Computed values

Within r²SCAN+rVV10, electron self-trapping in GaS (space group P6̄m2) (remark: no self-trapped carrier was found) is found to have a trapping energy of 0.00 eV.